Simulation summary

DFT-HSE06 run on C9H4FeN2O4 [P21/c], (10-2) surface, ending in OH over H, from the bulk band edges finished: VBM depth below vacuum = 5.5 eV